{"compound": "tetragonal RuGa2 intermetallic", "space_group": "P4/mmm", "method": "r²SCAN", "DOS within ~0.2 eV of E_F [states/eV per atom]": 0.464, "Fermi-surface average of v_F [10⁵ m/s]": 4.893, "Voigt–Reuss–Hill shear modulus [GPa]": 51.78, "Young's modulus (Voigt–Reuss–Hill average) [GPa]": 136.9, "elastic stiffness coefficient c11 [GPa]": 183.2, "elastic stiffness coefficient c12 [GPa]": 67.50}
{"compound": "tetragonal La5CoSn intermetallic", "space_group": "P4/mmm", "system": "(001) in-plane biaxial strain of -3.6%", "method": "revTPSS", "remark": "doubtful", "DOS within ~0.2 eV of E_F [states/eV per atom]": 1.154}
{"compound": "hexagonal ScCdGa intermetallic", "space_group": "P-6m2", "method": "OFR2", "DOS within ~0.2 eV of E_F [states/eV per atom]": 0.634, "Fermi-surface average of v_F [10⁵ m/s]": 4.786}
{"compound": "cubic Ni3Pb intermetallic", "space_group": "Pm-3m", "method": "AM05", "DOS within ~0.2 eV of E_F [states/eV per atom]": 0.725, "Fermi-surface average of v_F [10⁵ m/s]": 1.327}